Calculated properties

As2FGd5O10 (space group P1, no. 1) by r2SCAN shifted to the HSE06 gap → onset of direct absorption at 1 per μm 5.06 eV, calculated onset above band gap 0.06 eV, onset of direct absorption at 10 per μm 5.16 eV, direct absorption at 589 nm 0.00 per μm, efficiency of an ideal solar cell 0.5 μm thick by direct absorption 0.0 %
C24H32Br2N4O6 (space group P-1) by r2SCAN+rVV10 shifted to the HSE06 gap → onset of direct absorption at 1 per μm 4.22 eV, calculated onset above band gap 0.00 eV, onset of direct absorption at 10 per μm 4.30 eV, direct absorption at 589 nm 0.00 per μm, efficiency of an ideal solar cell 0.5 μm thick by direct absorption 0.0 %
barium manganese selenide (BaMnSe2) (space group P2_1/c, no. 14) by r2SCAN+rVV10 shifted to the HSE06 gap → onset of direct absorption at 1 per μm 3.12 eV, calculated onset above band gap 0.28 eV, onset of direct absorption at 10 per μm 3.53 eV, direct absorption at 589 nm 0.00 per μm, efficiency of an ideal solar cell 0.5 μm thick by direct absorption 3.2 %
Li2PbGeCl6 (space group R3) by r2SCAN+rVV10 shifted to the HSE06 gap → onset of direct absorption at 1 per μm 4.80 eV, calculated onset above band gap 0.12 eV, onset of direct absorption at 10 per μm 4.83 eV, direct absorption at 589 nm 0.00 per μm, efficiency of an ideal solar cell 0.5 μm thick by direct absorption 0.0 %
thallium manganese neptunium chloride (TlMnNpCl6) (space group P-31c, no. 163) by r2SCAN+U+rVV10 shifted to the HSE06 gap → onset of direct absorption at 1 per μm 3.91 eV, calculated onset above band gap 0.24 eV, onset of direct absorption at 10 per μm 4.68 eV, direct absorption at 589 nm 0.00 per μm, efficiency of an ideal solar cell 0.5 μm thick by direct absorption 0.3 %
potassium sodium neptunium oxide (K3NaNp2O9) (space group P-3m1, no. 164) by r2SCAN shifted to the HSE06 gap → onset of direct absorption at 1 per μm 3.40 eV, calculated onset above band gap 0.57 eV, onset of direct absorption at 10 per μm 3.68 eV, direct absorption at 589 nm 0.00 per μm, efficiency of an ideal solar cell 0.5 μm thick by direct absorption 1.9 %
sodium gallium molybdenum oxide (NaGaMo2O8) (space group C2/c, no. 15) by r2SCAN shifted to the HSE06 gap → onset of direct absorption at 1 per μm 5.38 eV, calculated onset above band gap 0.20 eV, onset of direct absorption at 10 per μm 5.61 eV, direct absorption at 589 nm 0.00 per μm, efficiency of an ideal solar cell 0.5 μm thick by direct absorption 0.0 %
lanthanum aluminum bromide (LaAl3Br12) (space group P3_121, no. 152) by r2SCAN+rVV10 shifted to the HSE06 gap → onset of direct absorption at 1 per μm 4.91 eV, calculated onset above band gap 0.05 eV, onset of direct absorption at 10 per μm 5.80 eV, direct absorption at 589 nm 0.00 per μm, efficiency of an ideal solar cell 0.5 μm thick by direct absorption 0.0 %